Task: estimate the r²SCAN result for slip on (001) with slip vector [110] in SnO2 (space group P4_2/mnm, #136) (interlayer distance across the slip plane: 1.60 Å) (remark: not checked against measurements; a relaxation didn't converge; the crystal came apart on this path, so it's no barrier to slip).
Answer: unstable stacking-fault energy, relaxed only along the normal 4772 mJ/m², normalised shear displacement at the peak of the γ-line, out-of-plane relaxation only 0.4 and theoretical shear strength from the maximum slope of the γ-surface slip path, with relaxation only perpendicular to the slip plane 34.13 GPa

Task: estimate the HSE06 (relaxed in HSE06) result for the F-for-O substitution in amorphous Ga-Zn oxide with 2 Ga to every 1 Zn (relative to half a molecule each of F2 and O2, electron chemical potential at the CBM, O site originally bonded to Ga at 1.87, 1.90 and 1.94 Å) (remark: a learned potential made the glass; not checked against measurements; one site in one model).
Answer: energy required to form the defect in charge state +1 0.83 eV and energy required to form the defect in charge state -1 0.51 eV

Q: What does TASK give for V_O near the Al2O3/Al0.25Ga0.75N(0001) interface (Al2O3/Al0.25Ga0.75N interface #2 (N-polar, (000-1)), 4.7 Å on the amorphous Al2O3 side, bonded to 3 Al) (remark: one site in one model; a lower structure may be missing; the same calculation in HSE06 missed its lab check)?
A: The effective electron correlation energy, U_eff, of the defect in charge state +1 is 0.32 eV.

Task: estimate the r2SCAN+rVV10 result for a free-standing (100) film of 12 cation layers cut from polar orthorhombic (Pca21) HfO2 (polar axis c, bare) (remark: not checked against measurements).
Answer: polar displacement at the film center normalized to the bulk value (along the bulk polar direction) 99 %, magnitude of the in-plane cation–anion polar displacement at the film center 0.283 Å and absolute out-of-plane polar displacement of the cations with respect to the anions at mid-film 0.000 Å

Q: What does ωB97X-D3(BJ) give for gaseous WO2Cl2 (name: dichlorodioxotungsten)?
A: The zero-point energy is 0.255 eV, the harmonic frequency of the softest vibrational mode is 117 cm^-1 and the highest vibrational frequency in the harmonic approximation is 1093 cm^-1.

Q: What does PBEsol ΔSCF on r2SCAN geometries give for a defect pair of a Ga vacancy defect and S at the N position in wurtzite GaN (space group P6_3mc, #186) (charge -2, atom: N with 3 Ga at 1.85 Å, 2.1 Å from the defect) (remark: such values missed their lab check)?
A: The N 1s core-level binding energy shift from the defect-free crystal is -2.13 eV.

Q: What does PBE0-D3(BJ)//ωB97X-D3(BJ) give for the AgCl + NH3 dissociation channel of the isolated AgCl(NH3) molecule (remark: not checked against measurements)?
A: The dissociation energy at 0 K is 1.26 eV.

Task: estimate the HSE06 on r2SCAN geometries result for an O atom (neighbours Zn at 1.99 Å (which has 4 O), In at 2.16 Å (5 O), In at 2.17 Å (6 O), In at 2.46 Å (3 O); 2.4 Å from the defect) at an O vacancy (charge 0; the missing O was bonded to 3 In and 1 Ga; nearest metals In at 1.4 Å, Ga at 2.1 Å, In at 2.3 Å, In at 2.6 Å and Zn at 3.3 Å) in amorphous In-Ga-Zn oxide (In:Ga:Zn = 3:2:1) (remark: such values missed their lab check; a learned potential made the glass; it may ionize in a larger cell; the sign means little, as η is near 1).
Answer: C_Q(¹⁷O) 2.47 MHz and electric field gradient asymmetry parameter 0.91

Q: What does HSE06 + one-dimensional multiphonon theory give for an As interstitial defect in c-Si (total spin moment of 0 μB in the +3 charge state and 1 μB in the +2 charge state) (remark: the same atoms are lower as another defect; it has rearranged away from the named sites; one charge is never the lowest (negative U); the carrier changes its orbital on the way; one vibration describes it poorly; such values missed their lab check badly, and real capture can be far faster)?
A: The hole trapping cross-section at 300 K, direct multiphonon mechanism, trap charge +2 before capture is 1.9e-19 cm², the hole trapping cross-section at 150 K, direct multiphonon mechanism, trap charge +2 before capture is 3.3e-22 cm², the hole trapping cross-section at 450 K, direct multiphonon mechanism, trap charge +2 before capture is 1.9e-18 cm², the Cp (300 K, direct multiphonon capture, defect charge q = +2 before capture) is 3e-12 cm³/s and the Ea of the hole-capture cross-section σp(T) around 300 K (initial charge state q = +2) is 0.17 eV.

Q: What does PBE0-D3(BJ)//ωB97X-D3(BJ) give for the gas-phase dissociative ionization e⁻ + MoCl(CO) → MoCl⁺ + CO + 2 e⁻ (remark: not checked against measurements)?
A: The thermochemical reaction threshold ΔE(0 K) is 9.71 eV.

Task: estimate the HISS + one-dimensional multiphonon theory with HSE06 coupling result for O on C's site next to a vacancy of Si in 4H-SiC (space group P63mc) (on the hexagonal site of C and the quasi-cubic site of Si, net spin 1 μB at charge +1 and 2 μB at charge 0) (remark: may be a broken-symmetry spin state; other routes probably dominate; such values missed their lab check badly, and real capture can be far faster).
Answer: hole trapping cross-section at 300 K, direct multiphonon mechanism, trap charge 0 before capture 3.3e-21 cm²

Task: estimate the HSE06 on r2SCAN geometries result for an H atom (of a hydroxyl; nearest O at 0.973 and 1.95 Å; its O has Zn at 2.02 Å (which has 5 O), Zn at 2.06 Å (5 O), In at 2.22 Å (6 O)) at interstitial H (charge -1; as a hydroxyl; nearest metals Zn at 2.4 Å, Zn at 2.5 Å, Ga at 2.5 Å, Ga at 2.5 Å and In at 2.8 Å) in amorphous InGaZnO4 (remark: such values missed their lab check, which had only other elements; a learned potential made the glass; metals trap two of the electrons, and in HSE06 such forms are almost never as stable as charge +1).
Answer: ²H quadrupole coupling constant C_Q 0.266 MHz and electric field gradient asymmetry parameter 0.04

Q: What does r²SCAN give for a Ga atom (neighbours O at 1.84, 1.84 and 1.89 Å; nearest metal Zn at 2.91 Å; 1.83 Å from the defect) with the most spin in its sphere at an O vacancy (charge +1; the missing O was bonded to 2 Ga and 2 Zn; nearest metals Ga at 1.8 Å, Ga at 1.9 Å, Zn at 2.5 Å, Zn at 2.7 Å and Zn at 3.3 Å) in a-In–Ga–Zn–O with cation ratio In:Ga:Zn = 1:1:4 (remark: a learned potential made the glass; it may ionize in a larger cell; this form is never the stable one in HSE06)?
A: The l = 0 component of the spin population in the atom's PAW augmentation sphere is 0.099 electrons, the np↑ − np↓ within the atomic PAW sphere is 0.085 electrons and the d contribution to the atomic spin moment inside the PAW sphere is 0.006 electrons.

Task: estimate the B2GP-PLYP-D3(BJ)//ωB97X-D3(BJ) result for OAc⁻ formation from Mo(OAc)2 by gas-phase DEA with loss of neutral Mo(OAc) (remark: not checked against measurements).
Answer: thermochemical reaction threshold ΔE(0 K) 2.37 eV

Q: What does HSE give for an N dangling bond (backed by two Si) near the interface of nitrided SiO2 on Si0.75Ge0.25(110) strained to Si (0.3 Å into the amorphous SiO2 from interface 2, total charge +1, reaction: N-H + H in a bond of the channel → bare N + H2) (remark: one path at one site in one model; the atom ends bonded to another, not bare; not checked against measurements)?
A: The reaction energy is 0.59 eV.

Q: What does RPBE//rev-vdW-DF2 give for the conversion of adsorbed TiF4 and adsorbed SiI3 into adsorbed TiF3 and adsorbed SiFI3 on Si-terminated C54-TiSi2(111) (remark: this method puts whole depositions too far uphill)?
A: The reaction energy at infinite separation of the adsorbed species is 0.74 eV.

Q: What does r²SCAN give for the nitrogen-on-oxygen substitutional defect in Ga2O3 (amorphous) (charge -1, as a nitride ion, with N bonded to Ga at 1.81 Å, Ga at 1.82 Å, Ga at 1.83 Å) (remark: a learned potential made the glass)?
A: The highest harmonic LVM wavenumber of the defect in a rigid host is 850 cm^-1 and the Bader partial charge on that nitrogen is -1.61 e.

Q: What does rev-vdW-DF2 with spin-orbit coupling give for 1L-MoS2 on polar 1L-CuGaP2Se6 (2x2 on 1x1, misfit strain in the polar layer, its P away from MoS2, Cu-free side at the interface) (remark: not checked against measurements)?
A: The calculated VBM–CBM gap is 0.83 eV.

Task: estimate the transition-state theory on ωB97M-V//r2SCAN+rVV10 result for Ge2H6 adsorbed on dried non-crystalline SiO2 featuring exposed, strained Si sites and free OH groups at an areal density of 1.4 nm⁻² (1.45 nm² periodic slab model) (remark: not checked against measurements; one patch of a glass that a learned potential made; the slab has a lower form).
Answer: Arrhenius E_des for intact molecular desorption at 250 °C 0.48 eV, lg(k_des/s⁻¹), molecular desorption, T = 150 °C 10.2, lg(k_des/s⁻¹), molecular desorption, T = 250 °C 11.3, lg(k_des/s⁻¹), molecular desorption, T = 350 °C 12.1 and lg(k_des/s⁻¹), molecular desorption, T = 450 °C 12.6

Q: What does ωB97X-D3(BJ) give for the post-reaction complex of the ligand exchange GaF3 + AlH(CH3)2 → GaHF2 + Al(CH3)2F in the gas phase (S = 0)?
A: The interatomic distance R(Ga-F) for the bond cleaved during the reaction is 1.92 Å, the Mayer bond order of the Ga–F bond broken in the reaction is 0.52, the interatomic distance R(Al-H) for the bond cleaved during the reaction is 3.95 Å, the Mayer bond order of the Al–H bond broken in the reaction is 0.00, the Ga-H bond distance (bond that forms during the reaction) is 1.53 Å and the gallium-hydrogen bond order from Mayer analysis for the bond that the reaction forms is 0.97.

Q: What does r2SCAN+rVV10//rev-vdW-DF2 give for the reaction CoCl* → Co* + Cl* on Si-terminated CoSi2(111) precovered with 2.7 Co per nm² (periodic surface cell of 1.12 square nanometres) (remark: the same calculation in rev-vdW-DF2 missed its lab check on clean surfaces' barriers; may include the slab's own magnetism; the program warned about an electronic state; the top lies below the separated reactants or products)?
A: The activation energy from the adsorbed reactant is 0.06 eV, the reverse activation barrier from the separately adsorbed products is -0.14 eV and the ΔETS relative to the clean surface (gas-phase reference for both) is 0.01 eV.

Q: What does r2SCAN+rVV10 give for a single Rh adatom on W(110)?
A: The d_min(adatom–W) at the saddle point of the lowest-energy hopping path is 2.39 Å, the perpendicular height at the transition state for the most favourable hop, referenced to the clean surface's highest atom is 1.91 Å, the net atomic charge from Bader analysis at the saddle of the easiest hop is -0.59 e and the absolute Hirshfeld spin moment of the adatom at the saddle point of the easiest hop is 0.00 μB.

Task: estimate the rev-vdW-DF2 result for Os lattice-matched in-plane to an Ti(0001) substrate (remark: the same calculation in r2SCAN+rVV10 missed its lab check on wetting; the slab's magnetism may be an artefact; includes a change of the substrate itself).
Answer: wetting energy per atom for monolayer 1 (relative to unstrained bulk metal, negative if wetting is favorable) -0.05 eV, formation energy per atom of monolayer 2 relative to the unstrained bulk metal 0.89 eV, change in surface free energy from the first ML at 0 K, with the metal chemical potential set to the bulk metal -0.10 J/m2, binding energy per atom of the first monolayer relative to free atoms (positive = bound) 8.76 eV and E_buried − E_overlayer per film atom, for the first monolayer under the top substrate layer -0.37 eV

Task: estimate the PBE0-D3(BJ) on r2SCAN+rVV10 geometries result for the reaction B-C + NH3 → B-NH2 + H-C of one molecule with one B-C bond in amorphous SiBCN with 8% H (modelled as Si28B24N54C8H10) (lowest found in a search over such bonds) (remark: the same calculation in r2SCAN+rVV10 missed its lab check on reaction energies; the glass is a bond-switching model; this glass's gap and easiest reactions may be those of defects).
Answer: overall reaction energy from the free gas molecule and guest-free glass to the product (negative if downhill) -2.10 eV